Computed values

## amorphous phase of In-Ga-Zn-O with 1:3:6 cation stoichiometry, O atom (neighbours Zn at 1.89 Å (which has 4 O), Zn at 1.89 Å (4 O), In at 2.02 Å (5 O)), defect-free, quenched sample 7, 1 eV broadening, energy scale calibrated to ZnO's measured peak
LAK with a full core hole on r2SCAN geometries results
remark: not checked against measurements; a learned potential made the glass
peak absorption cross section at the oxygen K edge (1st peak out of 2): 1.05 Mb
oxygen K-edge photoabsorption cross section at peak 2 of 2: 0.51 Mb

## amorphous phase of In-Ga-Zn-O with 2:1:2 cation stoichiometry, O atom (neighbours Ga at 1.87 Å (which has 4 O), In at 2.08 Å (5 O), In at 2.19 Å (6 O); 3.76 Å from the defect) at an O vacancy (charge 0; the missing O was bonded to 2 In, 1 Ga and 1 Zn; nearest metals Zn at 1.5 Å, Ga at 1.6 Å, In at 2.7 Å, In at 2.7 Å and Zn at 3.2 Å), 1 eV broadening, energy scale calibrated to ZnO's measured peak
LAK with a full core hole on r2SCAN geometries results
remark: not checked against measurements; a learned potential made the glass
peak absorption cross section at the oxygen K edge (1st peak out of 3): 1.05 Mb
oxygen K-edge photoabsorption cross section at peak 2 of 3: 0.74 Mb
peak absorption cross section σ_peak at the oxygen K edge (3rd peak out of 3): 0.46 Mb

## amorphous Ga-Zn-O with Ga:Zn = 1:5, O atom (of a hydroxyl; neighbours Zn at 1.94 Å (which has 4 O), Zn at 2.01 Å (4 O), Zn at 2.10 Å (4 O); H at 0.994 Å; 0.99 Å from the defect) at interstitial H (charge +1; as a hydroxyl; nearest metals Zn at 2.5 Å, Ga at 2.5 Å, Zn at 2.5 Å, Zn at 2.6 Å and Zn at 2.7 Å), 1 eV broadening, energy scale calibrated to ZnO's measured peak
LAK with a full core hole on r2SCAN geometries results
remark: not checked against measurements; a learned potential made the glass
peak absorption cross section at the oxygen K edge (1st peak out of 3): 0.82 Mb
oxygen K-edge photoabsorption cross section at peak 2 of 3: 1.37 Mb
peak absorption cross section σ_peak at the oxygen K edge (3rd peak out of 3): 0.44 Mb

## amorphous phase of In-Ga-Zn-O with 1:2:1 cation stoichiometry, O atom (neighbours Ga at 1.83 Å (which has 4 O), In at 2.10 Å (5 O), In at 2.16 Å (5 O)), defect-free, quenched sample 7, 1 eV broadening, energy scale calibrated to ZnO's measured peak
r2SCAN with half a core hole results
remark: not checked against measurements; a learned potential made the glass
peak absorption cross section at the oxygen K edge (1st peak out of 4): 1.06 Mb
oxygen K-edge photoabsorption cross section at peak 2 of 4: 0.99 Mb
peak absorption cross section σ_peak at the oxygen K edge (3rd peak out of 4): 0.96 Mb
σ_peak (O K-edge, peak 4 of 4): 0.55 Mb

## amorphous In-Ga-Zn oxide (In:Ga:Zn = 2:1:3), O atom (neighbours Ga at 1.87 Å (which has 4 O), Ga at 1.92 Å (4 O), Zn at 2.00 Å (4 O); 1.8 Å from the defect) at an O vacancy (charge +2; the missing O was bonded to 1 In, 1 Ga and 2 Zn; nearest metals Zn at 2.2 Å, Ga at 2.3 Å, Zn at 2.4 Å, In at 2.6 Å and Zn at 3.4 Å), 1 eV broadening, energy scale calibrated to ZnO's measured peak
r2SCAN with a full core hole results
remark: not checked against measurements; a learned potential made the glass
peak absorption cross section at the oxygen K edge (1st peak out of 2): 1.18 Mb
oxygen K-edge photoabsorption cross section at peak 2 of 2: 0.70 Mb

## amorphous In-Ga-O with In:Ga = 1:2, O atom (neighbours Ga at 1.86 Å (which has 6 O), Ga at 1.96 Å (6 O), In at 2.10 Å (6 O), Ga at 2.16 Å (5 O)), defect-free, quenched sample 1, 1 eV broadening, energy scale calibrated to ZnO's measured peak
r2SCAN with a full core hole results
remark: not checked against measurements; a learned potential made the glass
peak absorption cross section at the oxygen K edge (1st peak out of 3): 0.89 Mb
oxygen K-edge photoabsorption cross section at peak 2 of 3: 0.95 Mb
peak absorption cross section σ_peak at the oxygen K edge (3rd peak out of 3): 0.70 Mb

## amorphous phase of In-Ga-Zn-O with 3:1:2 cation stoichiometry, O atom (neighbours Ga at 1.88 Å (which has 4 O), In at 2.08 Å (5 O), Zn at 2.16 Å (4 O), In at 2.28 Å (6 O); 2.06 Å from the defect) at an O vacancy (charge +2; the missing O was bonded to 1 In, 1 Ga and 1 Zn; nearest metals Zn at 1.8 Å, Ga at 2.0 Å, In at 2.6 Å, In at 3.3 Å and In at 3.4 Å), 1 eV broadening, energy scale calibrated to ZnO's measured peak
r2SCAN with half a core hole results
remark: not checked against measurements; a learned potential made the glass; the structure isn't a minimum in HSE06
peak absorption cross section at the oxygen K edge (1st peak out of 4): 1.05 Mb
oxygen K-edge photoabsorption cross section at peak 2 of 4: 0.83 Mb
peak absorption cross section σ_peak at the oxygen K edge (3rd peak out of 4): 0.95 Mb
σ_peak (O K-edge, peak 4 of 4): 0.77 Mb

## amorphous phase of In-Ga-Zn-O with 1:3:2 cation stoichiometry, O atom (neighbours Ga at 1.84 Å (which has 4 O), Zn at 1.98 Å (4 O), Ga at 2.01 Å (5 O), Zn at 2.16 Å (5 O)), defect-free, quenched sample 6, 1 eV broadening, energy scale calibrated to ZnO's measured peak
r2SCAN with a full core hole results
remark: not checked against measurements; a learned potential made the glass
peak absorption cross section at the oxygen K edge (1st peak out of 3): 1.44 Mb
oxygen K-edge photoabsorption cross section at peak 2 of 3: 0.51 Mb
peak absorption cross section σ_peak at the oxygen K edge (3rd peak out of 3): 0.45 Mb

## amorphous In-Ga-O with In:Ga = 1:1, O atom (neighbours In at 2.08 Å (which has 5 O), In at 2.10 Å (6 O), In at 2.13 Å (5 O); 2.38 Å from the defect) at an O vacancy (charge +2; the missing O was bonded to 3 In and 1 Ga; nearest metals In at 2.1 Å, Ga at 2.2 Å, In at 2.3 Å, In at 2.6 Å and Ga at 3.4 Å), 1 eV broadening, energy scale calibrated to ZnO's measured peak
r2SCAN with a full core hole results
remark: not checked against measurements; a learned potential made the glass
peak absorption cross section at the oxygen K edge (1st peak out of 3): 1.16 Mb
oxygen K-edge photoabsorption cross section at peak 2 of 3: 0.54 Mb
peak absorption cross section σ_peak at the oxygen K edge (3rd peak out of 3): 0.67 Mb

## amorphous In-Zn-O with In:Zn = 1:2, O atom (neighbours Zn at 1.96 Å (which has 4 O), Zn at 2.01 Å (4 O), Zn at 2.02 Å (4 O), In at 2.13 Å (5 O)), defect-free, quenched sample 6, 1 eV broadening, energy scale calibrated to ZnO's measured peak
r2SCAN with a full core hole results
remark: not checked against measurements; a learned potential made the glass
peak absorption cross section at the oxygen K edge (1st peak out of 2): 1.11 Mb
oxygen K-edge photoabsorption cross section at peak 2 of 2: 0.70 Mb

## amorphous In-Ga-Zn oxide (In:Ga:Zn = 1:4:1), O atom (of a hydroxyl; neighbours Ga at 1.97 Å (which has 5 O), In at 2.15 Å (6 O), Zn at 2.21 Å (5 O); H at 0.997 Å; 1.0 Å from the defect) at interstitial H (charge +1; as a hydroxyl; nearest metals Zn at 2.5 Å, Ga at 2.6 Å, In at 2.6 Å, Ga at 2.8 Å and Ga at 2.8 Å), 1 eV broadening, energy scale calibrated to ZnO's measured peak
LAK with a full core hole on r2SCAN geometries results
remark: not checked against measurements; a learned potential made the glass; includes a lasting rearrangement of the glass
peak absorption cross section at the oxygen K edge (1st peak out of 2): 1.71 Mb
oxygen K-edge photoabsorption cross section at peak 2 of 2: 0.33 Mb

## amorphous In-Ga-O with In:Ga = 2:1, O atom (neighbours Ga at 1.82 Å (which has 4 O), Ga at 1.94 Å (5 O), In at 2.16 Å (6 O)), defect-free, quenched sample 5, 1 eV broadening, energy scale calibrated to ZnO's measured peak
LAK with a full core hole on r2SCAN geometries results
remark: not checked against measurements; a learned potential made the glass
peak absorption cross section at the oxygen K edge (1st peak out of 3): 1.00 Mb
oxygen K-edge photoabsorption cross section at peak 2 of 3: 0.96 Mb
peak absorption cross section σ_peak at the oxygen K edge (3rd peak out of 3): 0.39 Mb

## amorphous In-Ga-O with In:Ga = 1:5, O atom (of a hydroxyl; neighbours Ga at 1.90 Å (which has 4 O), Ga at 2.06 Å (5 O); H at 0.977 Å; 0.98 Å from the defect) at interstitial H (charge +1; as a hydroxyl; nearest metals Ga at 2.4 Å, Ga at 2.6 Å, Ga at 2.9 Å, Ga at 2.9 Å and In at 3.1 Å), 1 eV broadening, energy scale calibrated to ZnO's measured peak
LAK with a full core hole on r2SCAN geometries results
remark: not checked against measurements; a learned potential made the glass; includes a lasting rearrangement of the glass
maximum cross section σ_max of the sole O K-edge absorption peak: 1.52 Mb

## amorphous In-Zn-O with In:Zn = 2:1, O atom (neighbours In at 2.03 Å (which has 5 O), In at 2.15 Å (6 O), In at 2.18 Å (6 O)), defect-free, quenched sample 5, 1 eV broadening, energy scale calibrated to ZnO's measured peak
LAK with a full core hole on r2SCAN geometries results
remark: not checked against measurements; a learned potential made the glass
peak absorption cross section at the oxygen K edge (1st peak out of 4): 0.93 Mb
oxygen K-edge photoabsorption cross section at peak 2 of 4: 0.69 Mb
peak absorption cross section σ_peak at the oxygen K edge (3rd peak out of 4): 0.59 Mb
σ_peak (O K-edge, peak 4 of 4): 0.49 Mb

## amorphous Ga-Zn-O with Ga:Zn = 1:1, O atom (neighbours Ga at 1.77 Å (which has 4 O), Zn at 1.93 Å (4 O), Zn at 2.06 Å (4 O)), defect-free, quenched sample 2, 1 eV broadening, energy scale calibrated to ZnO's measured peak
r2SCAN with a full core hole results
remark: not checked against measurements; a learned potential made the glass
peak absorption cross section at the oxygen K edge (1st peak out of 5): 0.80 Mb
oxygen K-edge photoabsorption cross section at peak 2 of 5: 0.85 Mb
peak absorption cross section σ_peak at the oxygen K edge (3rd peak out of 5): 0.82 Mb
σ_peak (O K-edge, peak 4 of 5): 0.87 Mb
σ_peak (O K-edge, peak 5 of 5): 0.48 Mb

## amorphous In-Zn-O with In:Zn = 1:1, O atom (neighbours Zn at 2.03 Å (which has 4 O), Zn at 2.03 Å (4 O), In at 2.12 Å (5 O), In at 2.21 Å (5 O)), defect-free, quenched sample 7, 1 eV broadening, energy scale calibrated to ZnO's measured peak
LAK with a full core hole on r2SCAN geometries results
remark: not checked against measurements; a learned potential made the glass
peak absorption cross section at the oxygen K edge (1st peak out of 4): 0.72 Mb
oxygen K-edge photoabsorption cross section at peak 2 of 4: 0.82 Mb
peak absorption cross section σ_peak at the oxygen K edge (3rd peak out of 4): 0.80 Mb
σ_peak (O K-edge, peak 4 of 4): 0.38 Mb

## amorphous Ga-Zn oxide (Ga:Zn = 1:2), O atom (of a hydroxyl; neighbours Zn at 1.97 Å (which has 4 O), Zn at 2.07 Å (4 O), Zn at 2.08 Å (4 O); H at 0.973 Å; 0.97 Å from the defect) at interstitial H (charge +1; as a hydroxyl; nearest metals Zn at 2.5 Å, Zn at 2.5 Å, Zn at 2.5 Å, Zn at 2.8 Å and Zn at 2.8 Å), 1 eV broadening, energy scale calibrated to ZnO's measured peak
r2SCAN with a full core hole results
remark: not checked against measurements; a learned potential made the glass
peak absorption cross section at the oxygen K edge (1st peak out of 3): 1.78 Mb
oxygen K-edge photoabsorption cross section at peak 2 of 3: 0.51 Mb
peak absorption cross section σ_peak at the oxygen K edge (3rd peak out of 3): 0.45 Mb

## InGaZnO4 in a low-density amorphous state at 5.53 g/cm³, O atom (neighbours Ga at 1.81 Å (which has 5 O), Zn at 1.92 Å (4 O), Zn at 1.93 Å (4 O); 3.36 Å from the defect) at an O vacancy (charge 0; the missing O was bonded to 2 In and 1 Ga; nearest metals Ga at 1.2 Å, In at 1.8 Å, In at 2.6 Å, Ga at 3.3 Å and Zn at 3.6 Å), 1 eV broadening, energy scale calibrated to ZnO's measured peak
LAK with a full core hole on r2SCAN geometries results
remark: not checked against measurements; a learned potential made the glass
peak absorption cross section at the oxygen K edge (1st peak out of 2): 1.03 Mb
oxygen K-edge photoabsorption cross section at peak 2 of 2: 1.01 Mb

## amorphous phase of In-Ga-Zn-O with 1:1:2 cation stoichiometry, O atom (neighbours Zn at 1.90 Å (which has 4 O), Zn at 2.04 Å (4 O), In at 2.14 Å (5 O), In at 2.39 Å (6 O)), defect-free, quenched sample 8, 1 eV broadening, energy scale calibrated to ZnO's measured peak
r2SCAN with half a core hole results
remark: not checked against measurements; a learned potential made the glass
peak absorption cross section at the oxygen K edge (1st peak out of 5): 1.08 Mb
oxygen K-edge photoabsorption cross section at peak 2 of 5: 0.95 Mb
peak absorption cross section σ_peak at the oxygen K edge (3rd peak out of 5): 0.89 Mb
σ_peak (O K-edge, peak 4 of 5): 0.78 Mb
σ_peak (O K-edge, peak 5 of 5): 0.62 Mb

## amorphous-phase In2O3, O atom (neighbours In at 2.01 Å (which has 5 O), In at 2.08 Å (5 O), In at 2.09 Å (5 O); 2.44 Å from the defect) at an O vacancy (charge +2; the missing O was bonded to 3 In; nearest metals In at 2.1 Å, In at 2.2 Å, In at 2.4 Å, In at 2.8 Å and In at 3.3 Å), 1 eV broadening, energy scale calibrated to ZnO's measured peak
r2SCAN with a full core hole results
remark: not checked against measurements; a learned potential made the glass
peak absorption cross section at the oxygen K edge (1st peak out of 4): 0.77 Mb
oxygen K-edge photoabsorption cross section at peak 2 of 4: 0.75 Mb
peak absorption cross section σ_peak at the oxygen K edge (3rd peak out of 4): 0.58 Mb
σ_peak (O K-edge, peak 4 of 4): 0.33 Mb

## amorphous In-Zn-O with In:Zn = 1:5, O atom (neighbours Zn at 1.89 Å (which has 4 O), Zn at 1.92 Å (4 O), Zn at 1.96 Å (4 O), Zn at 2.04 Å (5 O); 3.36 Å from the defect) at an O vacancy (charge +2; the missing O was bonded to 4 Zn; nearest metals Zn at 1.7 Å, Zn at 2.1 Å, Zn at 2.9 Å, Zn at 2.9 Å and Zn at 3.0 Å), 1 eV broadening, energy scale calibrated to ZnO's measured peak
r2SCAN with half a core hole results
remark: not checked against measurements; a learned potential made the glass
peak absorption cross section at the oxygen K edge (1st peak out of 2): 1.10 Mb
oxygen K-edge photoabsorption cross section at peak 2 of 2: 0.84 Mb

## amorphous phase of In-Ga-Zn-O with 2:3:1 cation stoichiometry, O atom (neighbours Ga at 1.83 Å (which has 4 O), Zn at 1.89 Å (5 O), In at 2.16 Å (5 O); 2.97 Å from the defect) at an O vacancy (charge 0; the missing O was bonded to 2 In and 1 Ga; nearest metals Ga at 1.5 Å, In at 2.4 Å, In at 2.5 Å, Zn at 2.9 Å and Ga at 2.9 Å), 1 eV broadening, energy scale calibrated to ZnO's measured peak
LAK with a full core hole on r2SCAN geometries results
remark: not checked against measurements; a learned potential made the glass
peak absorption cross section at the oxygen K edge (1st peak out of 4): 0.98 Mb
oxygen K-edge photoabsorption cross section at peak 2 of 4: 1.00 Mb
peak absorption cross section σ_peak at the oxygen K edge (3rd peak out of 4): 0.72 Mb
σ_peak (O K-edge, peak 4 of 4): 0.54 Mb

## amorphous-phase Ga2O3, O atom (neighbours Ga at 1.77 Å (which has 4 O), Ga at 1.78 Å (4 O); 1.89 Å from the defect) at an O vacancy (charge +2; the missing O was bonded to 3 Ga; nearest metals Ga at 2.4 Å, Ga at 2.7 Å, Ga at 2.8 Å, Ga at 3.0 Å and Ga at 3.0 Å), 1 eV broadening, energy scale calibrated to ZnO's measured peak
LAK with a full core hole on r2SCAN geometries results
remark: not checked against measurements; a learned potential made the glass
peak absorption cross section at the oxygen K edge (1st peak out of 4): 1.01 Mb
oxygen K-edge photoabsorption cross section at peak 2 of 4: 0.70 Mb
peak absorption cross section σ_peak at the oxygen K edge (3rd peak out of 4): 0.57 Mb
σ_peak (O K-edge, peak 4 of 4): 0.42 Mb

## amorphous phase of In-Ga-Zn-O with 4:1:1 cation stoichiometry, O atom (neighbours Ga at 1.79 Å (which has 4 O), In at 2.05 Å (5 O), In at 2.22 Å (6 O)), defect-free, quenched sample 5, 1 eV broadening, energy scale calibrated to ZnO's measured peak
r2SCAN with a full core hole results
remark: not checked against measurements; a learned potential made the glass
peak absorption cross section at the oxygen K edge (1st peak out of 2): 0.99 Mb
oxygen K-edge photoabsorption cross section at peak 2 of 2: 0.44 Mb

## amorphous Ga-Zn-O with Ga:Zn = 2:1, O atom (neighbours Ga at 1.81 Å (which has 4 O), Zn at 1.84 Å (4 O), Zn at 1.95 Å (4 O)), defect-free, quenched sample 5, 1 eV broadening, energy scale calibrated to ZnO's measured peak
r2SCAN with a full core hole results
remark: not checked against measurements; a learned potential made the glass
peak absorption cross section at the oxygen K edge (1st peak out of 3): 1.23 Mb
oxygen K-edge photoabsorption cross section at peak 2 of 3: 0.47 Mb
peak absorption cross section σ_peak at the oxygen K edge (3rd peak out of 3): 0.44 Mb

## amorphous In-Zn-O with In:Zn = 5:1, O atom (of a hydroxyl; neighbours Zn at 1.96 Å (which has 4 O), In at 2.21 Å (6 O), In at 2.39 Å (6 O); H at 1.009 Å; 1.01 Å from the defect) at interstitial H (charge +1; as a hydroxyl; nearest metals Zn at 2.4 Å, In at 2.6 Å, In at 2.7 Å, In at 2.8 Å and Zn at 2.8 Å), 1 eV broadening, energy scale calibrated to ZnO's measured peak
r2SCAN with a full core hole results
remark: not checked against measurements; a learned potential made the glass
maximum cross section σ_max of the sole O K-edge absorption peak: 1.37 Mb

## amorphous phase of In-Ga-Zn-O with 2:2:1 cation stoichiometry, O atom (neighbours Zn at 1.93 Å (which has 5 O), In at 2.13 Å (5 O), In at 2.23 Å (6 O), In at 2.61 Å (6 O)), defect-free, quenched sample 8, 1 eV broadening, energy scale calibrated to ZnO's measured peak
LAK with a full core hole on r2SCAN geometries results
remark: not checked against measurements; a learned potential made the glass
peak absorption cross section at the oxygen K edge (1st peak out of 5): 0.82 Mb
oxygen K-edge photoabsorption cross section at peak 2 of 5: 0.77 Mb
peak absorption cross section σ_peak at the oxygen K edge (3rd peak out of 5): 0.71 Mb
σ_peak (O K-edge, peak 4 of 5): 0.51 Mb
σ_peak (O K-edge, peak 5 of 5): 0.40 Mb

## amorphous In-Zn oxide (In:Zn = 1:3), O atom (neighbours Zn at 1.92 Å (which has 4 O), Zn at 1.95 Å (4 O), Zn at 2.02 Å (4 O), In at 2.15 Å (6 O)), defect-free, quenched sample 6, 1 eV broadening, energy scale calibrated to ZnO's measured peak
r2SCAN with half a core hole results
remark: not checked against measurements; a learned potential made the glass
peak absorption cross section at the oxygen K edge (1st peak out of 2): 0.95 Mb
oxygen K-edge photoabsorption cross section at peak 2 of 2: 1.01 Mb

## amorphous In-Ga-Zn oxide (In:Ga:Zn = 10:1:1), O atom (neighbours Ga at 1.87 Å (which has 4 O), Zn at 2.07 Å (5 O), In at 2.18 Å (5 O), In at 2.18 Å (6 O)), defect-free, quenched sample 5, 1 eV broadening, energy scale calibrated to ZnO's measured peak
r2SCAN with half a core hole results
remark: not checked against measurements; a learned potential made the glass
peak absorption cross section at the oxygen K edge (1st peak out of 3): 1.24 Mb
oxygen K-edge photoabsorption cross section at peak 2 of 3: 0.45 Mb
peak absorption cross section σ_peak at the oxygen K edge (3rd peak out of 3): 0.47 Mb

## amorphous phase of In-Ga-Zn-O with 2:1:1 cation stoichiometry, O atom (neighbours Ga at 1.87 Å (which has 4 O), Ga at 1.92 Å (4 O), In at 2.15 Å (6 O)), defect-free, quenched sample 7, 1 eV broadening, energy scale calibrated to ZnO's measured peak
r2SCAN with half a core hole results
remark: not checked against measurements; a learned potential made the glass
peak absorption cross section at the oxygen K edge (1st peak out of 2): 1.24 Mb
oxygen K-edge photoabsorption cross section at peak 2 of 2: 1.02 Mb

## amorphous phase of In-Ga-Zn-O with 3:2:1 cation stoichiometry, O atom (neighbours In at 2.02 Å (which has 5 O), In at 2.06 Å (5 O), In at 2.10 Å (6 O)), defect-free, quenched sample 7, 1 eV broadening, energy scale calibrated to ZnO's measured peak
r2SCAN with half a core hole results
remark: not checked against measurements; a learned potential made the glass
peak absorption cross section at the oxygen K edge (1st peak out of 4): 0.89 Mb
oxygen K-edge photoabsorption cross section at peak 2 of 4: 1.06 Mb
peak absorption cross section σ_peak at the oxygen K edge (3rd peak out of 4): 0.87 Mb
σ_peak (O K-edge, peak 4 of 4): 0.47 Mb

## amorphous In-Ga oxide (In:Ga = 3:1), O atom (neighbours Ga at 1.98 Å (which has 5 O), Ga at 2.03 Å (5 O), In at 2.22 Å (6 O), In at 2.24 Å (6 O)), defect-free, quenched sample 7, 1 eV broadening, energy scale calibrated to ZnO's measured peak
r2SCAN with half a core hole results
remark: not checked against measurements; a learned potential made the glass
peak absorption cross section at the oxygen K edge (1st peak out of 3): 1.21 Mb
oxygen K-edge photoabsorption cross section at peak 2 of 3: 1.18 Mb
peak absorption cross section σ_peak at the oxygen K edge (3rd peak out of 3): 0.81 Mb